Crystal  Symmetry  Case  Method  Result
TaCu5  P-62m  -  WC  density of states within about 0.2 eV of the Fermi energy 0.431 states/eV per atom
Ta2W6NbCr  Amm2  -  HSEsol  density of states within about 0.2 eV of the Fermi energy 0.388 states/eV per atom
Ti2Pt6B  Fm-3m  -  r2SCAN+SOC  density of states within about 0.2 eV of the Fermi energy 1.069 states/eV per atom; maximum atom-resolved spin moment 0.937 μB; magnitude of the largest atomic orbital magnetic moment 0.072 μB
TaNiGa  Cmcm  (010) biaxial strain, ε = -2%  DFT-PBEsol  density of states within about 0.2 eV of the Fermi energy 0.461 states/eV per atom; strain-induced change in total energy 7.088 meV atom⁻¹; mean biaxial stress (tension positive) -4.000 GPa
V2ReS6  Cm  -  HSEsol+SOC  density of states within about 0.2 eV of the Fermi energy 0.301 states/eV per atom
NaRuBiSbO6  R3  (0001) biaxial strain, ε = +1.2%  DFT-PBEsol  density of states within about 0.2 eV of the Fermi energy 0.446 states/eV per atom; spin polarization near EF -96.64 %; maximum atom-resolved spin moment 0.794 μB; strain-induced change in total energy 2.572 meV atom⁻¹; mean biaxial stress (tension positive) 2.693 GPa
CoPt2Pd  P4/mmm  -  DFT-r2SCAN  density of states within about 0.2 eV of the Fermi energy 0.881 states/eV per atom; avg. Fermi velocity vF 4.528 10⁵ m/s; spin polarization near EF -48.67 %; maximum atom-resolved spin moment 2.253 μB
CaAgAs  I41md  -  DFT-PBEsol  density of states within about 0.2 eV of the Fermi energy 0.299 states/eV per atom; modulus of rigidity (Hill average) 18.96 GPa; Hill Young's modulus EH 51.62 GPa; relative energy vs. the P63mc polymorph 100.6 meV atom⁻¹; isotropic Poisson ratio (VRH) 0.362; speed of sound (longitudinal, polycrystalline) 4.014 km s⁻¹
ZrAu4  I4/m  -  DFT-PBEsol  density of states within about 0.2 eV of the Fermi energy 0.386 states/eV per atom
Au3Cd  I4/mmm  -1% uniaxial deformation along [110]  DFT-r2SCAN  density of states within about 0.2 eV of the Fermi energy 0.276 states/eV per atom; avg. Fermi velocity vF 13.82 10⁵ m/s; strain-induced change in total energy 0.512 meV atom⁻¹; uniaxial tensile stress (negative in compression) -0.897 GPa
MoCo2NiSi5  Cm  +0.5% uniaxial deformation along [001]  DFT-r2SCAN  density of states within about 0.2 eV of the Fermi energy 0.101 states/eV per atom; strain-induced change in total energy 0.260 meV atom⁻¹; uniaxial tensile stress (negative in compression) 1.245 GPa
Sc6AlGaO2  Fmmm  -1.5% uniaxial strain along [010]  DFT-HSE06  density of states within about 0.2 eV of the Fermi energy 0.401 states/eV per atom; strain-induced change in total energy 2.378 meV atom⁻¹; uniaxial tensile stress (negative in compression) -3.092 GPa